1T-HfSe2 (P-3m1), sheet, 5 layers; PBE+D3(BJ); cleaving energy: 0.49 J/m²
ordered W$_{0.5}$Mo$_{0.5}$Te$_2$ (P$\bar{6}$m2), $\mathrm{Br_{Te}}$ (next to 3 W), biaxial ε$_∥$ = +1% on (0001), doping level 1/16; DFT-LDA (remark: doubtful: it includes the strain energy of another functional's geometry); energy of substitution: 0.24 eV